[r2SCAN] orthorhombic Ba2CuGa3 [Pmm2]: average Ba Bader charge = 1.21 e, average Cu Bader charge = -0.58 e, average Ga Bader charge = -0.61 e
[r2SCAN] hexagonal Mg14MnSb [P-6m2]: average Mn Bader charge = -3.78 e, average Sb Bader charge = -2.69 e
[r2SCAN] hexagonal Pt2Si (diplatinum silicide) [P-62m]: average Pt Bader charge = -0.72 e, average Si Bader charge = 1.43 e
[r2SCAN] tetragonal LaPdCuGe2 [P4/nmm]: average La Bader charge = 1.59 e, average Pd Bader charge = -0.85 e, average Cu Bader charge = -0.21 e, average Ge Bader charge = -0.26 e
[r2SCAN] Sc2Cu4As5 [I4/mmm]: average Sc Bader charge = 1.63 e, average Cu Bader charge = 0.19 e, average As Bader charge = -0.80 e
[r2SCAN+U] trigonal GdMnSbO6 [P312]: average Gd Bader charge = 2.30 e, average Mn Bader charge = 2.03 e, average Sb Bader charge = 3.06 e, average O Bader charge = -1.23 e
[r2SCAN] BaRuZnP [P4/nmm]: average Ba Bader charge = 1.22 e, average Ru Bader charge = -0.14 e, average Zn Bader charge = -0.41 e, average P Bader charge = -0.68 e
[r2SCAN] orthorhombic Sc6Ir5Cu [Immm]: average Sc Bader charge = 1.61 e, average Ir Bader charge = -1.78 e, average Cu Bader charge = -0.76 e
[r2SCAN] tetragonal CaAuIn3 [I4mm]: average Ca Bader charge = 1.45 e, average Au Bader charge = -1.31 e, average In Bader charge = -0.05 e
[r2SCAN] rhombohedral Y2Fe2Co15 [R-3m]: average Y Bader charge = 1.70 e, average Fe Bader charge = 0.27 e, average Co Bader charge = -0.26 e
[r2SCAN+U] HgNiPuO6 [C2/c]: average Hg Bader charge = 1.18 e, average Ni Bader charge = 1.48 e, average Pu Bader charge = 2.76 e, average O Bader charge = -0.90 e
[r2SCAN] orthorhombic Ag3RuF8 [C222]: average Ag Bader charge = 0.90 e, average Ru Bader charge = 2.33 e, average F Bader charge = -0.63 e